DFT results

According to PBEsol, a-Ru36Ta54N10 (melted and then quenched) (remark: a learned potential made the glass) has a typical distance from N to the nearest N of 3.14 Å, a typical distance from N to the nearest Ru of 2.97 Å, a typical distance from N to the nearest Ta of 2.07 Å, a typical distance from Ru to the nearest Ru of 2.70 Å, a typical distance from Ru to the nearest Ta of 2.52 Å and a typical distance from Ta to the nearest Ta of 2.83 Å.